First-principles data

The etch step HCl(g) → Cl (on 1 Al) + H (on 1 OH) (HCl splitting its H-Cl bond, starting over Al and O) on Al2O3(1-102) (α phase) with a hydroxylated surface of 4.1 terminal and 4.1 bridging OH per square nanometre (1.22 nm² cell) was studied in r²SCAN+rVV10, where its calculated E_gap (thin slab, incl. surface states, before reaction) equals 5.19 eV and its calculated Eg of the thin slab with adsorbed products, surface states included equals 5.10 eV.

Within HSE06-D3(BJ)//r²SCAN+rVV10, the etch step (*N)2SiF2 + HF(g) + NH3(g) → (*N)SiF3 + *NH + NH3(g) (HF breaking the Si-N back bond, with NH3 as the proton's relay; once the site has reacted with 1 HF; the site also has a dative bond to *NH) on amorphous Si3N4 with 4.3 NH2 and 4.3 NH per nm² (at the Si that starts bonded to F at 1.64, F at 1.68, N at 1.86, N at 1.96 and N at 1.96 Å, whose 1.86 Å bond breaks, 1.16 nm² cell) (remark: one patch of a glass that a learned potential made; one site of one small amorphous model; the surface is metastable, as it has a lower form) is found to have a calculated E_gap (thin slab, incl. surface states, before reaction) of 4.63 eV, a highest occupied level of the slab relative to the vacuum level before reaction of -5.87 eV and a lowest unoccupied level of the slab relative to the vacuum level before reaction of -1.24 eV.

Within r²SCAN+rVV10, the etch step *ZrF3 + HF(g) → *ZrF3-F + H (on 1 F) (HF splitting its H-F bond; once the site has reacted with 3 HF) on bare monoclinic ZrO2(001) (1.07 nm² cell) (remark: the surface is metastable, as it has a lower form) is found to have a calculated E_gap (thin slab, incl. surface states, before reaction) of 3.99 eV and a calculated HOMO–LUMO gap of the thin slab at the transition state, including surface states of 3.99 eV.

The reaction O-SiMe(NMe2)2* + NH3 → O-SiMe(NH2)(NMe2)* + HNMe2 (co-reactant's ligand exchange; following O-H* + SiMe(NMe2)3 → O-SiMe(NMe2)2* + HNMe2; the grafted Si is bonded to one O of the surface) on α-cristobalite SiO2(101) at a hydroxyl coverage of 4.9 nm⁻² (one OH per silanol Si) (1.63 nm² cell) was studied in HSE06-D3(BJ)//r²SCAN+rVV10, where its calculated energy gap of the unreacted thin slab including surface states equals 4.94 eV, its highest occupied level of the slab relative to the vacuum level before the reaction equals -5.80 eV, its slab LUMO energy relative to vacuum before the reaction step equals -0.86 eV, its calculated HOMO–LUMO gap of the thin slab at the TS (including surface states) equals 5.44 eV, its calculated energy gap of the reacted thin slab including surface states once any gaseous product has left equals 5.76 eV and its E_HOMO − E_vac of the slab after the reaction step with any gaseous product removed equals -6.61 eV.

Within HSE06-D3(BJ)//r²SCAN+rVV10, the etch step (*Ge)SiF3 + HF(g) + H2O(g) → *GeH + H2O(g) + SiF4(g) (HF breaking the last Si-Ge back bond, with H2O as the proton's relay) on Ge(111), with one H on each top Ge atom (1.25 nm² cell) (remark: its k-points omit Γ, so the gap may be too wide) is found to have a calculated E_gap (thin slab, incl. surface states, before reaction) of 1.82 eV, a highest occupied level of the slab relative to the vacuum level before reaction of -5.27 eV and a lowest unoccupied level of the slab relative to the vacuum level before reaction of -3.45 eV.

Within HSE06-D3(BJ)//r²SCAN+rVV10, the etch step (*Si)Si(OH)3 + H(g) → *Si• + SiH(OH)3(g) (H• breaking the last Si-Si back bond) on Si(111) with a monolayer of H (one on each outermost Si atom) (1.15 nm² cell) (remark: its k-points omit Γ, so the gap may be too wide) is found to have a calculated E_gap (thin slab, incl. surface states, before reaction) of 1.85 eV, a highest occupied level of the slab relative to the vacuum level before reaction of -5.28 eV, a lowest unoccupied level of the slab relative to the vacuum level before reaction of -3.43 eV, a calculated thin-slab E_gap incl. surface states after reaction and desorption of any volatile product of 1.51 eV, an E_HOMO − E_vac of the slab (after the step, any gaseous product desorbed) of -5.30 eV and a lowest unoccupied energy level of the slab relative to vacuum after the reaction step and removal of any gaseous product of -3.79 eV.

The reaction Br* + H* → HBr(g) (recombinative desorption) at an adatom and the nearest rest atom (Ge-Br and Ge-H) on otherwise clean Si(111)-2×2 with adatoms (1.54 nm² cell) was studied in r²SCAN+rVV10 (remark: its k-points omit Γ, so the gap may be too wide), where its calculated energy gap of the unreacted thin slab including surface states equals 0.72 eV and its calculated energy gap of the reacted thin slab including surface states once any gaseous product has left equals 0.72 eV.

The etch step (*As)2(*AsCl)GaCl → the surface without it + GaCl(g) (GaCl leaving; once the site has reacted with 1 Cl2) on adsorbate-free GaAs(110) (1.35 nm² cell) was studied in r²SCAN+rVV10 (remark: its k-points omit Γ, so the gap may be too wide), where its calculated E_gap (thin slab, incl. surface states, before reaction) equals 1.70 eV and its calculated thin-slab E_gap incl. surface states after reaction and desorption of any volatile product equals 1.39 eV.

Within r²SCAN+rVV10, the etch step (*N)(*O)2Si(NH2) + H2O(g) → (*N)(*O)Si(NH2)(OH) + *OH (H2O breaking the Si-O back bond) on amorphous Si2N2O with 1.7 × 10¹⁴ NH2/cm², 3.4 × 10¹⁴ OH/cm² and 3.4 × 10¹⁴ NH/cm² (at the Si that starts bonded to O at 1.63, O at 1.64, N at 1.71 and N at 1.72 Å, whose 1.63 Å bond breaks, 1.18 nm² cell) (remark: one patch of a glass that a learned potential made; one site of one small amorphous model; the surface is metastable, as it has a lower form) is found to have a calculated E_gap (thin slab, incl. surface states, before reaction) of 4.44 eV.

Within r²SCAN+rVV10, the etch step *Al + *NH2 + HF(g) + NH3(g) → *Al-F + NH3(g) + NH3(g) (HF turning NH2 into NH3, with NH3 as the proton's relay) on AlN(10-10) surface with one NH2 on every surface Al atom and one H on every surface N atom (0.93 nm² cell) is found to have a calculated E_gap (thin slab, incl. surface states, before reaction) of 4.14 eV and a calculated thin-slab E_gap incl. surface states after reaction and desorption of any volatile product of 4.17 eV.

Within HSE06-D3(BJ)//r²SCAN+rVV10, the reaction O-H* + TaF5 → O-TaF4* + HF (first ligand exchange) on hydroxylated monoclinic HfO2(-111), with 2.3 terminal OH and 2.3 bridging OH per nm² (1.31 nm² cell) is found to have a calculated energy gap of the unreacted thin slab including surface states of 5.93 eV, a highest occupied level of the slab relative to the vacuum level before the reaction of -7.76 eV, a slab LUMO energy relative to vacuum before the reaction step of -1.83 eV, a calculated energy gap of the reacted thin slab including surface states once any gaseous product has left of 5.74 eV, an E_HOMO − E_vac of the slab after the reaction step with any gaseous product removed of -8.36 eV and an energy of the slab's lowest unoccupied state relative to the vacuum level after reaction and removal of any gas-phase product of -2.62 eV.